Simulation summary

AsCuKNa (No. 40) by HSE06 → average nearest-neighbor distance around K (CN = 15) 3.522 angstrom